[HSE06 on r²SCAN geometries] amorphous 2:1:2 indium-gallium-zinc oxide, Zn atom (bonded to 4 O; to 5 O without the defect; 3.17 Å from the defect) at an O vacancy (charge +2; the missing O was bonded to 3 In; nearest metals In at 2.3 Å, In at 2.4 Å, In at 2.5 Å, Zn at 3.2 Å and In at 3.4 Å) (remark: such values missed their lab check; a learned potential made the glass; includes a lasting rearrangement of the glass): ⁶⁷Zn NMR quadrupolar coupling parameter C_Q = 25.6 MHz
[r2SCAN] cubic Pt (platinum) (Fm-3m, #225), S_{i}, a further low-energy defect structure, 6 Pt adjacent to the S atom, which lies 1.97 Å from the closest ideal Pt site (remark: run without spin, though r2SCAN would give the crystal moments): energy quantum of the softest of the three localised sulfur vibrations with the host held fixed = 51 meV, intermediate ħω of the three localized S modes in a rigid host lattice = 51 meV, highest S vibrational frequency ħω in the rigid-lattice approximation = 51 meV
[r²SCAN on HSE06 geometries] theta-alumina (C2/m, #12), Hf_{Al}–H_{i}, charge -1, spin 1/2, on the Al site with 6 O at a mean 1.93 Å, about Cs symmetry, nucleus: Al with 6 O at 1.86 to 2.06 Å, 3.13 Å from the atom with the most spin, mean of 2 alike (remark: the isotropic part lacks core polarization): ²⁷Al isotropic hyperfine coupling constant = 20.5 MHz, ²⁷Al anisotropic hyperfine constant b (A∥ = a + 2b) = 0.98 MHz
[rev-vdW-DF2] in-layer Al interstitial defect in free-standing ML 2H-MoSe2 (remark: its charges may be different centres): favoured charge state q for E_F in the middle of the gap = 0.00 e
[rev-vdW-DF2] H loss from adsorbed AlH(CH3)2 to give Al(CH3)2* and H* on the Al/Sc termination of Al3Sc(111) after preadsorption of 5.2 I atoms nm⁻², 1.16 nm² surface supercell (remark: this method missed its lab check on clean surfaces' barriers; it binds differently on the clean surface): ΔE_TS relative to the clean surface (gas-phase reference for both) = 0.54 eV
[r²SCAN+rVV10] Si2H6 adsorbed on bare TiN(111), ending in Ti, coverage 1.08 per nm², intact (remark: the slab's magnetism is unchecked; the slab's magnetism is probably much exaggerated; at best metastable, as a reacted form is lower in r2SCAN+rVV10): minimum Si-Ti distance between adsorbate Si and surface Ti = 2.62 Å, minimum H-Ti distance between adsorbate H and surface Ti = 1.77 Å, largest change in silicon-hydrogen bond length on adsorption = 0.195 Å, largest change in Si-Si bond length on adsorption = 0.017 Å
[LC-ωPBE-D3(BJ)/SMD//B3LYP-D4 with no outer waters] ligand-exchange equilibrium [TiO(H2O)5]²⁺ + C7H6O3 ⇌ [Ti(C7H5O3)(OH)(H2O)3]²⁺ + 2 H2O in water, ligand, in any protonation state: salicylate (remark: not checked against measurements, and ωB97M-V/SMD's mean absolute error on binding constants is 9.3 log units): log_10 K (25 °C) = -1.2
[r²SCAN-D4//ωB97X-D3(BJ)] protonolysis reaction ZrH2F2(g) + H2(g) → ZrH3F(g) + HF(g) (remark: the same calculation in ωB97M-V missed its lab check on transition metals' reaction enthalpies): reaction enthalpy ΔH_r (298 K) = 242.8 kJ mol⁻¹